Computed values

Formula & System & Theory & Remark & Result \\
\hline
reaction Mo((CH3)3CN)2(N(CH3)2)2* → Mo((CH3)3CN)2(N(CH3)2)* + N(CH3)2* on Mo(110) precovered with 9.1 NH per nm² & 1.75 nm² of surface per periodic cell & harmonic transition-state theory on rev-vdW-DF2 & this method missed its lab check on clean surfaces' barriers; the layer rearranges into a higher form than its reference, and a lower one may exist; may be too fast, as any rise to the separated fragments isn't counted & log10 of the reactive sticking coefficient at 300 °C, neglecting site blocking by the layer -11.4 \\
HCl* dissociation into Cl* and H* on CO-covered Ir(111) (CO coverage 5.8 nm⁻²) & 1.03 nm² of surface per periodic cell & harmonic transition-state theory on rev-vdW-DF2 & this method missed its lab check on clean surfaces' barriers; any barrier to entering the layer is left out & log10 of the reactive sticking coefficient at 300 °C, neglecting site blocking by the layer -0.4 \\
the reaction O2* → 2 O* on Ru(0001) precovered with 2.0 tmm per nm² & 1.02 nm² cell, tmm: trimethylenemethane & harmonic transition-state theory on optB88-vdW//rev-vdW-DF2 & the same calculation in rev-vdW-DF2 missed its lab check on clean surfaces' barriers; any barrier to entering the layer is left out; no saddle, as the path falls straight to the products & log10 of the reactive sticking coefficient at 300 °C, neglecting site blocking by the layer 0.0 \\
the reaction Rh(cod)(Cp)* → Rh(cyclo[CH2CH2CHCHCH2CHCHCH])(Cp)* + H* on Rh(111) precovered with 5.1 H per nm² & 1.57 nm² cell, cod: 1,5-cyclooctadiene & harmonic transition-state theory on optB88-vdW//rev-vdW-DF2 & the same calculation in rev-vdW-DF2 missed its lab check on clean surfaces' barriers; any barrier to entering the layer is left out; may be too fast, as any rise to the separated fragments isn't counted & log10 of the reactive sticking coefficient at 300 °C, neglecting site blocking by the layer 0.0 \\
AlH(CH$_3$)$_2$* → AlH(CH$_3$)* + CH$_3$* on acac-precovered, Al-terminated θ-CuAl$_2$(001) (2.2 acac/nm²) & 1.83 nm² cell, acac: acetylacetonate & harmonic transition-state theory on optB88-vdW//rev-vdW-DF2 & the same calculation in rev-vdW-DF2 missed its lab check on clean surfaces' barriers; the layer has a lower arrangement that the search missed; the surface itself rearranges; counts from the reactant's rearranged layer & log10 of the reactive sticking coefficient at 300 °C, neglecting site blocking by the layer 0.0 \\
reaction H2* → 2 H* on Si-terminated tetragonal MoSi2(112) precovered with 16.9 F per nm² & 1.24 nm² of surface per periodic cell & harmonic transition-state theory on optB88-vdW//rev-vdW-DF2 & the same calculation in rev-vdW-DF2 missed its lab check on clean surfaces' barriers; the barrier may be too high, as the path starts above the reactants' lowest state; the surface itself rearranges; the layer rearranges into a higher form than its reference, and a lower one may exist; may include a further rebuilding of the surface; the saddle is mainly another motion than the bond's breaking & log10 of the reactive sticking coefficient at 300 °C, neglecting site blocking by the layer -12.3 \\
TiF$_4$* → TiF$_3$* + F* on Si-terminated C54-TiSi$_2$(111) with 17.6 Ti/nm² preadsorbed & 1.36 nm² of surface per periodic cell & harmonic transition-state theory on RPBE//rev-vdW-DF2 & the saddle has no imaginary mode on a rigid slab; may be too fast, as any rise to the separated fragments isn't counted & log10 of the reactive sticking probability at 300 °C 0.0 \\